Computed values

Si surface vacancy on MoSi2(101) (C11b, Si-terminated) (ideal cut, lowest-energy termination) was studied in r2SCAN (remark: this method missed its lab check on pure metals' adatoms; this ideal face wouldn't be stable in equilibrium), where its energy barrier to migration parallel to [010] equals 1.05 eV and its E_m⊥, migration barrier perpendicular to the [010] direction equals 1.47 eV.

Within RPBE on r2SCAN geometries, iridium hopping between interstitial positions in N6Ta5 in P6_3/mcm (remark: not checked against measurements; may be a little too low, as the path may rely on the cell's periodic images) is found to have an in-plane migration barrier, (001) plane of 2.68 eV, an upper bound on the migration barrier for three-dimensional diffusion of 4.03 eV and a transition-state solution energy of Ir, highest saddle, vs. elemental bulk Ir of 8.01 eV.

Within PBEsol on r2SCAN geometries, Ti migration by the vacancy mechanism in VN in P-6m2 (on V's site, paired with a vacancy of V) (remark: not checked against measurements; activation energies built on it missed their lab check) is found to have an in-plane migration barrier, (001) plane of 2.70 eV, an upper bound on the migration barrier for three-dimensional diffusion of 2.87 eV and an E_saddle,max (solute hops) − E_min (solute–vacancy pair) of 2.16 eV.

Vacancy-assisted rhenium migration in AlCTi2 in P6_3/mmc (on Al's site, paired with a vacancy of Al) was studied in r2SCAN (remark: not checked against measurements; activation energies built on it missed their lab check), where its in-plane migration barrier, (001) plane equals 0.86 eV and its E_saddle,max (solute hops) − E_min (solute–vacancy pair) equals 0.86 eV.

Within PBEsol, diffusion of the pair of substitutional S and a vacancy on Al sites along the coincidence interface of Al3Sc(111) with Ti-terminated TiN(111) (matched at 1:4 surface cells, rotated by 0°, TiN strained by -3.4% and -3.4%) (remark: the same calculation in r2SCAN missed its lab check; an idealized interface) is found to have a [10-1] migration barrier of 1.38 eV, a [-12-1] migration barrier of 1.38 eV, a minimum migration barrier over directions, relative to the bulk value of 0.03 eV and a migration barrier in the easiest direction minus the bulk's, plus the segregation energy of -0.43 eV.

Vacancy-assisted cadmium migration in copper in Fm-3m (on Cu's site, paired with a vacancy of Cu) was studied in PBEsol on r2SCAN geometries (remark: not checked against measurements), where its migration barrier in all three dimensions equals 0.83 eV, its E_saddle,max (solute hops) − E_min (solute–vacancy pair) equals 0.45 eV and its vacancy–solute binding energy, positive for attraction equals 0.26 eV.

Within RPBE, diffusion of the interstitial O along the Σ5 (310)[001] symmetric tilt grain boundary in fluorite NiSi2 (remark: not checked against measurements) is found to have a [001] migration barrier of 1.33 eV, a [1-30] migration barrier of 1.78 eV, a minimum migration barrier over directions, relative to the bulk value of 0.49 eV and a migration barrier in the easiest direction minus the bulk's, plus the segregation energy of -1.05 eV.

Within PBEsol, diffusion of the pair of substitutional Co and a vacancy on Ni sites along the (110) twin boundary in MnP-type NiSi (remark: not checked against measurements) is found to have a [001] migration barrier of 2.23 eV, a [1-10] migration barrier of 2.23 eV, a minimum migration barrier over directions, relative to the bulk value of -0.45 eV and a migration barrier in the easiest direction minus the bulk's, plus the segregation energy of -0.84 eV.

diffusion of the pair of substitutional Ta and a vacancy on Ni sites along the Σ3 (111)[1-10] symmetric tilt grain boundary in CsCl-type NiAl was studied in r2SCAN (remark: not checked against measurements; the defect's lowest form includes an antisite, and might come apart; a lower path may exist), where its [1-10] migration barrier equals 3.14 eV, its [11-2] migration barrier equals 3.14 eV, its minimum migration barrier over directions, relative to the bulk value equals 0.37 eV and its migration barrier in the easiest direction minus the bulk's, plus the segregation energy equals -1.30 eV.

Vacancy-assisted antimony migration in diniobium nitride in P-31m (on Nb's site, paired with a vacancy of Nb) was studied in PBEsol on r2SCAN geometries (remark: not checked against measurements; activation energies built on it missed their lab check), where its in-plane migration barrier, (001) plane equals 4.02 eV, its upper bound on the migration barrier for three-dimensional diffusion equals 4.35 eV and its E_saddle,max (solute hops) − E_min (solute–vacancy pair) equals 4.15 eV.

diffusion of the interstitial C along the Σ3 (112)[1-10] symmetric tilt grain boundary in fluorite CoSi2 was studied in r2SCAN (remark: not checked against measurements; some host atoms leave their sites in the lowest form), where its [1-10] migration barrier equals 1.12 eV and its [11-1] migration barrier equals 1.79 eV.

Within RPBE on r2SCAN geometries, vacancy-assisted iridium migration in dinickel silicide in Pnma (on Ni's site, paired with a vacancy of Ni, axes b < a < c) (remark: not checked against measurements; activation energies built on it missed their lab check) is found to have a migration barrier E_m (∥ [010]) of 1.30 eV, an in-plane (100) migration barrier, upper bound of 1.89 eV, an upper bound on the migration barrier for three-dimensional diffusion of 1.97 eV and an E_saddle,max (solute hops) − E_min (solute–vacancy pair) of 1.30 eV.

Rh migration by the interstitial mechanism in MoP in P-6m2 was studied in RPBE on r2SCAN geometries (remark: not checked against measurements), where its migration barrier E_m (∥ [001]) equals 1.77 eV, its migration barrier in all three dimensions equals 2.18 eV and its transition-state solution energy of Rh, highest saddle, vs. elemental bulk Rh equals 6.17 eV.

diffusion of the pair of substitutional Cl and a vacancy on Si sites along the (112)[1-10] symmetric tilt grain boundary in C11b WSi2 was studied in PBEsol (remark: not checked against measurements), where its [1-10] migration barrier equals 1.90 eV, its [11-1] migration barrier equals 2.64 eV, its minimum migration barrier over directions, relative to the bulk value equals 0.54 eV and its migration barrier in the easiest direction minus the bulk's, plus the segregation energy equals -1.81 eV.

Vacancy-assisted sodium migration in rhodium aluminide in Pm-3m (on Al's site, paired with a vacancy of Al) was studied in optB86b-vdW on r2SCAN geometries (remark: not checked against measurements; an upper bound; activation energies built on it missed their lab check), where its migration barrier in all three dimensions equals 1.94 eV and its E_saddle,max (solute hops) − E_min (solute–vacancy pair) equals 1.60 eV.

Within r2SCAN, vacancy-assisted cobalt migration in iridium oxide in P4_2/mnm (on Ir's site, paired with a vacancy of Ir) (remark: not checked against measurements; a lower path may be missing; activation energies built on it missed their lab check) is found to have a migration barrier E_m (∥ [1-10]) of 4.30 eV, an upper bound on the migration barrier for three-dimensional diffusion of 4.49 eV and an E_saddle,max (solute hops) − E_min (solute–vacancy pair) of 2.36 eV.

Lithium hopping between interstitial positions in molybdenum mononitride in Pnma (axes b < c < a) was studied in optB86b-vdW on r2SCAN geometries (remark: not checked against measurements; the perfect host can distort, which makes this less sure), where its migration barrier E_m (∥ [010]) equals 2.84 eV, its upper bound on the migration barrier for three-dimensional diffusion equals 3.44 eV and its transition-state solution energy of Li, highest saddle, vs. elemental bulk Li equals 5.39 eV.

Within optB86b-vdW on r2SCAN geometries, Be migration by the interstitial mechanism in TiTaN2 in I41/amd (an ordered alloy) (remark: not checked against measurements) is found to have a migration barrier E_m (∥ [100]) of 1.65 eV, a migration barrier in all three dimensions of 1.76 eV and a transition-state solution energy of Be, highest saddle, vs. elemental bulk Be of 5.44 eV.

Vacancy-assisted lanthanum migration in ditantalum nitride in P-31m (on Ta's site, paired with a vacancy of Ta) was studied in r2SCAN (remark: not checked against measurements; activation energies built on it missed their lab check), where its in-plane migration barrier, (001) plane equals 4.43 eV, its upper bound on the migration barrier for three-dimensional diffusion equals 4.79 eV and its E_saddle,max (solute hops) − E_min (solute–vacancy pair) equals 4.43 eV.

Vacancy-assisted titanium migration in zirconium diboride in P6/mmm (on Zr's site, paired with a vacancy of Zr) was studied in HSE06 on r2SCAN geometries (remark: not checked against measurements; a hybrid on so coarse a k-mesh is unreliable in a metal; activation energies built on it missed their lab check), where its in-plane migration barrier, (001) plane equals 6.01 eV.

Beryllium hopping between interstitial positions in niobium diboride in P6/mmm was studied in RPBE on r2SCAN geometries (remark: not checked against measurements), where its in-plane migration barrier, (001) plane equals 1.55 eV, its migration barrier in all three dimensions equals 1.64 eV, its transition-state solution energy of Be, highest saddle, vs. elemental bulk Be equals 6.40 eV, its energy of the true interstitial relative to the lowest-energy configuration, in which it occupies a host site equals 0.80 eV and its interstitial migration energy E_m along a path that never takes a substitutional site equals 0.75 eV.

Y migration by the vacancy mechanism in ZrC in Fm-3m (on Zr's site, paired with a vacancy of Zr) was studied in RPBE on r2SCAN geometries (remark: not checked against measurements; a lower path may be missing; activation energies built on it missed their lab check), where its migration barrier in all three dimensions equals 4.77 eV and its E_saddle,max (solute hops) − E_min (solute–vacancy pair) equals 3.49 eV.

Vacancy-assisted nickel migration in titanium disilicide in Cmcm (on Ti's site, paired with a vacancy of Ti, axes a < c < b) was studied in RPBE on r2SCAN geometries (remark: not checked against measurements; activation energies built on it missed their lab check), where its migration barrier E_m (∥ [100]) equals 3.50 eV, its in-plane (010) migration barrier, upper bound equals 3.90 eV, its upper bound on the migration barrier for three-dimensional diffusion equals 5.38 eV and its E_saddle,max (solute hops) − E_min (solute–vacancy pair) equals 3.55 eV.

Within optB86b-vdW on r2SCAN geometries, palladium hopping between interstitial positions in rhodium silicide in Pnma (axes b < a < c) (remark: not checked against measurements) is found to have a migration barrier E_m (∥ [010]) of 0.71 eV, a migration barrier in all three dimensions of 1.85 eV, a transition-state solution energy of Pd, highest saddle, vs. elemental bulk Pd of 3.34 eV, an energy of the true interstitial relative to the lowest-energy configuration, in which it occupies a host site of 0.21 eV and an interstitial migration energy E_m along a path that never takes a substitutional site of 1.49 eV.